Ba2GeSe2S2 (P21/m) by MACE-MPA-0 (machine-learned potential) -> E_f -1.40 eV atom⁻¹
tetragonal ScBSe3 (I-4m2, tetragonal) by DFT (PBEsol) -> E_f -0.69 eV atom⁻¹
monoclinic ordered GaSe0.625S0.375 (Cm, monoclinic) by PET-OMAD-S (machine-learned potential) (remark: doubtful: it includes the strain energy of another functional's geometry) -> E_f -0.59 eV atom⁻¹
BaSi6 (Cmcm) by PET-MAD-S 1.6 (machine-learned potential) -> E_f -0.10 eV atom⁻¹
orthorhombic ordered In0.25Ga0.75Sb (Pmm2, orthorhombic) by DFT (PBE) -> E_f -0.14 eV atom⁻¹
monoclinic Hf4CN3 (C2/m, monoclinic) by r2SCAN meta-GGA (remark: doubtful: it includes the strain energy of another functional's geometry) -> E_f -1.75 eV atom⁻¹
hexagonal hafnium silicate (P6_3mc, hexagonal) by TPSS (remark: doubtful: it includes the strain energy of another functional's geometry) -> E_f -3.12 eV atom⁻¹ [experiment: HfSiO4 (hafnon (zircon structure), I41/amd): formation enthalpy = -2050.6 kJ/mol, or -3.5422 eV/atom (298 K, drop solution calorimetry)]
monoclinic HfSn2S5Se (Cm, monoclinic), ultrathin sheet, 1 layer thick by rev-vdW-DF2 (remark: doubtful: it includes the strain energy of another functional's geometry) -> E_f -0.73 eV atom⁻¹
orthorhombic ordered LaMg3.5Cd0.5 (C222, orthorhombic) by DFT (PBEsol) -> E_f -0.02 eV atom⁻¹
trigonal CsAu3S2 (P-3m1, trigonal) by DFT-LDA (remark: doubtful: it includes the strain energy of another functional's geometry) -> E_f -0.34 eV atom⁻¹
monoclinic Mg2ZnSi3N6 (Cm, monoclinic) by DFT (PBE) -> E_f -0.69 eV atom⁻¹
BiSbTe3 (P21/m) by PET-MAD-S 1.6+D3(BJ) (machine-learned potential) -> E_f -0.22 eV atom⁻¹
monoclinic Sb6STe8 (C2/m, monoclinic) by PBE+D3(BJ) -> E_f -0.14 eV atom⁻¹
orthorhombic Ni8SnGeSi6 (Amm2, orthorhombic) by rSCAN (remark: doubtful: it includes the strain energy of another functional's geometry) -> E_f -0.29 eV atom⁻¹
orthorhombic Ba2CuO3 (Immm, orthorhombic) by SevenNet-l3i5 (machine-learned potential) -> E_f -1.96 eV atom⁻¹
Na2CuF4 (P21/c) by SevenNet-0 (machine-learned potential) -> E_f -2.23 eV atom⁻¹